| Compound | Space group | System | Functional | Remark | Result |
|---|---|---|---|---|---|
| atomic F adsorbed on fluorinated anatase TiO2(101), with 5.2 terminal F and 5.2 bridging F per nm² | - | coverage of 0.86 × 10¹⁴ cm⁻² | RPBE-D3//r2SCAN+rVV10 | not checked against measurements | adsorbate binding energy E<sub>b</sub> (more negative = stronger binding) -0.44 eV; adsorption energy per half F<sub>2</sub> molecule consumed, free F<sub>2</sub> as reference 0.54 eV |
| BH<sub>2</sub>OC(CH<sub>3</sub>)(CHC(CH<sub>3</sub>)(O)) on Ru(0001) | - | - | detailed balance with unit sticking on rev-vdW-DF2 | this method missed its lab check on binding energies | lg(k<sub>des</sub>/s⁻¹) at T = 200 °C -10.3; lg(k<sub>des</sub>/s⁻¹) at T = 300 °C -5.0; lg(k<sub>des</sub>/s⁻¹) at T = 400 °C -1.4 |
| ferroelectric orthorhombic hafnia | - | K interstitial defect, in the energetically most favorable arrangement on its migration route | PBEsol | a rival form or path lies close; not checked against measurements | ΔV<sub>rel</sub> (q = +1, E<sub>F</sub> = E<sub>V</sub>) 17.4 Å³; Ω<sub>rel</sub> for q = +1 with E<sub>F</sub> at the conduction-band minimum 19.2 Å³ |
| a-InGaZnO<sub>4</sub> (cooling rate 3 K/ps) | - | In atom (bonded to 5 O; to 6 O without the defect; 3.60 Å from the defect) at interstitial H (charge -1; as a hydroxyl; nearest metals Ga at 2.4 Å, Ga at 2.5 Å, Zn at 2.5 Å, Ga at 2.8 Å and In at 2.8 Å) | HSE06 on r2SCAN geometries | such values missed their lab check, which had only other elements; a learned potential made the glass; the structure isn't a minimum in HSE06; metals trap two of the electrons, and in HSE06 such forms are almost never as stable as charge +1; includes a lasting rearrangement of the glass; the sign means little, as η is near 1 | C_Q (e²qQ/h) of ¹¹⁵In -146 MHz |
| the aqueous equilibrium [Ti(OH)4(H2O)2] + CH2O2 ⇌ [TiO(CHO2)(OH)(H2O)3] + H2O | - | ligand, in any protonation state: formate | PBE0-D3(BJ)/SMD//B3LYP-D4 with 12 explicit outer waters | not checked against measurements, and ωB97M-V/SMD's mean absolute error on binding constants is 1.8 log units | log10(K<sub>eq</sub>) at T = 25 °C 7.4 |
| oxygen at the Σ5 (001) twist grain boundary in body-centered cubic molybdenum | - | one solute per 0.99 nm² of boundary area | r2SCAN | not checked against measurements | solute energy at the most stable free-surface site on either side of the fracture, relative to interstitial solution in bulk Mo (negative = segregates) -3.90 eV |
| gas-phase DEA reaction SeF<sub>3</sub> + e⁻ → SeF<sub>2</sub> + F⁻ | - | - | B2GP-PLYP-D3(BJ)//ωB97X-D3(BJ) | not checked against measurements | thermochemical threshold at 0 K -0.70 eV |
| a bilayer of H-MoSTe (S-Mo-Te from the bottom) on WSe2 in AbA AbA stacking | - | sites lettered from the bottom, anions in capitals, strained to a common lattice | rev-vdW-DF2 | not checked against measurements; sensitive to the choice of valence shells | total energy relative to the AbA BcB configuration 87.44 meV per unit cell; vertical distance between the nearest atomic planes of adjacent layers 3.678 Å |
| SiO<sub>2</sub> in non-crystalline form | - | one CH4 molecule, one amorphous cell, at its Si8O8 ring bottleneck, nearest atom 2.02 Å from the center in the gas-free matrix, minimum penetrant–matrix distance H–O 2.14 Å | rev-vdW-DF2 on r2SCAN+rVV10 geometries | not checked against measurements; a learned potential made the glass | overall permeation barrier along the optimal minimum-energy path (MEP) through the glass, referenced to the isolated gas species 1.58 eV; diffusion energy barrier ΔE<sub>diff</sub> (top of the easiest pathway through the glass, with the lowest-energy site as zero) 1.87 eV |
| gaseous In(OEt) | - | name: ethoxoindium | binary-encounter-Bethe (BEB) theory on Hartree-Fock orbitals with an ωB97M-V threshold | not checked against measurements | Maxwell-averaged electron ionisation rate coefficient ⟨σv⟩ at T<sub>e</sub> = 2 eV 4.4e-16 m³/s; Maxwell-averaged electron ionisation rate coefficient ⟨σv⟩ at T<sub>e</sub> = 3 eV 2.9e-15 m³/s; Maxwell-averaged electron ionisation rate coefficient ⟨σv⟩ at T<sub>e</sub> = 5 eV 1.6e-14 m³/s; Maxwell-averaged electron ionisation rate coefficient ⟨σv⟩ at T<sub>e</sub> = 10 eV 7.9e-14 m³/s |
| wurtzite AlN doped with 2.08% B on the cation sites | - | zero pressure, one Al<sub>47</sub>BN<sub>48</sub> SQS | HSE06 | the same calculation in r2SCAN+rVV10 missed its lab check | k<sub>t</sub>^2 6.8 % |
| beta-gallium(III) oxide | - | substitutional W on the Ga site, 4i Wyckoff site, 6 O neighbours, mean distance 2.00 Å | HSE06 | - | q<sub>max</sub> (stable charge states) 3 e; lower end of the stable charge-state range 0.00 e |
| gas-phase DEA reaction ReO<sub>3</sub>H + e⁻ → ReO<sub>2</sub>H + O⁻ | - | - | B2GP-PLYP-D3(BJ)//ωB97X-D3(BJ) | not checked against measurements; a ground state's spin is unsure | thermochemical threshold at 0 K 5.58 eV |
| clean Si(001)-2×1 | - | reaction PH3(g) → PH2* + H* (dissociative adsorption; PH2 goes to the Si atom and H to the As atom) at the two atoms of one dimer (bare Si and bare As), 2.36 nm² cell | rev-vdW-DF2//r2SCAN+rVV10 | not checked against measurements | reaction energy with the separated reactants as the zero of energy, to the product -1.00 eV |
| La2Al3Ge4 | Cmce | r2SCAN structure, axes a < c < b | LAK | - | areal ballistic conductance for transport normal to the (001) plane 0.225 ×10¹⁵ S/m²; areal ballistic conductance for transport normal to the (100) plane 0.343 ×10¹⁵ S/m²; areal ballistic conductance for transport normal to the (010) plane 0.170 ×10¹⁵ S/m²; areal ballistic conductance for transport normal to the (110) plane 0.331 ×10¹⁵ S/m²; areal ballistic conductance for transport normal to the (101) plane 0.323 ×10¹⁵ S/m²; areal ballistic conductance for transport normal to the (011) plane 0.208 ×10¹⁵ S/m² |
| reaction Cu(Me-amd)* + H* → Cu* + HMe-amd* on Al-terminated θ-CuAl2(001) | - | HMe-amd: N,N'-dimethylacetamidine, Me-amd: N,N'-dimethylacetamidinate | harmonic transition-state theory on RPBE//rev-vdW-DF2 | the surface itself rearranges; only an estimate, as no saddle converged | log10 of the forward rate constant in site⁻¹ s⁻¹ at 200 °C and unit coverages -2.1; log10 of the forward rate constant in site⁻¹ s⁻¹ at 300 °C and unit coverages 0.3; log10 of the forward rate constant in site⁻¹ s⁻¹ at 400 °C and unit coverages 2.1; log10(k<sub>rev</sub>/s⁻¹) at 300 °C, per site at unit coverages 6.5 |
| the reaction CHCHCHCHCHO* + O* → CHCHCHCHCO* + OH* on Co(0001) | - | - | rev-vdW-DF2 | - | stretched C-H bond length in the TS geometry (bond breaking) 1.48 Å; r(H···O) of the newly forming bond in the transition structure 1.28 Å; magnitude of the imaginary frequency at the transition state in the rigid-slab approximation 1573 cm⁻¹; q<sub>Bader</sub>(ads) at the TS -1.95 e; ZPE correction to the forward barrier -0.13 eV |
| zinc blende AlN with Mg on 25% of the cation sites and Zr on 25% of the cation sites | - | stress-free, one quasi-random Al24Mg12Zr12N48 cell | r2SCAN+rVV10 | not checked against measurements | unit-cell parameter a 4.602 Å |
| the gas-phase dissociative ionization e⁻ + RhCp(NH3) → RhCp + NH3⁺ + 2 e⁻ | - | - | r2SCAN-D4//ωB97X-D3(BJ) | not checked against measurements | thermochemical threshold at 0 K 11.11 eV |
| bare Rh(111) | - | In atom (in C2H6In; bonded to 2 C, and to 3 Rh of the surface) of the adsorbed product of the step InMe3 → InMe2* + Me*, coverage 1.01 per nm² | r2SCAN+rVV10 | the product may have lower forms | shortest In–C bond 2.18 Å; longest In–C bond 2.20 Å; distance from In to the nearest surface Rh atom 2.76 Å; longest In–Rh(surf) bond length 2.79 Å; vertical offset Δz from the highest non-H atom of the pre-adsorption surface 2.3 Å |
| freestanding ZrO<sub>2</sub> membrane with (100) faces and 5 cation layers, derived from the centrosymmetric Pbcn polymorph | - | indexing cell: 5.0 × 5.6 × 5.2 Å, adsorbates: none | r2SCAN on r2SCAN+rVV10 geometries | not checked against measurements; the Pbcn crystal isn't quite a minimum; it may have no barrier to the lower form; only metastable | surface energy σ (mean of both faces) 1.98 J m⁻²; energy measured from that of the bulk P21/c monoclinic structure 846.1 meV per cation; size of the vacuum-level shift from one face to the other 0.00 eV |
| reaction InHFCl(g) + e⁻ → InHCl⁺(g) + F⁻(g) + e⁻ | - | - | r2SCAN-D4//ωB97X-D3(BJ) | not checked against measurements | thermochemical threshold at 0 K 8.94 eV |
| bare Ru(0001) versus methylated amorphous SiO<sub>2</sub> (SiOCH model) with 2.8 Si-CH<sub>3</sub> per nm² and 1.4 OH per nm² | - | initial uptake of dicarbonyl(cyclopentadienyl)(ethyl)ruthenium after the inhibitor bis(dimethylamino)dimethylsilane (100 Pa; a layer with a one-molecule gap in each cell wherever it stays, which leaves SiOCH with none), partial pressure of the precursor: 10 Pa | transition-state theory on rev-vdW-DF2//r2SCAN+rVV10 (no better than guessing on published processes) | this method missed its lab check on sticking probabilities; first steps on ideal surfaces, not a film's selectivity; one patch of a glass that a learned potential made; the slab may have a lower form; this approach missed its lab check on selectivity; uptake on Ru(0001) may be too high | log10 uptake rate on Ru(0001) minus log10 uptake rate on SiOCH at 150 °C 14.3; log10 uptake rate on Ru(0001) minus log10 uptake rate on SiOCH at 250 °C 11.8; log10 uptake rate on Ru(0001) minus log10 uptake rate on SiOCH at 350 °C 10.4 |
| gas-phase dissociation Zr(tBu)Cl3 → ZrCl3 + tBu | - | - | PBE0-D3(BJ)//ωB97X-D3(BJ) | not checked against measurements | bond dissociation energy (BDE) at 0 K 2.53 eV |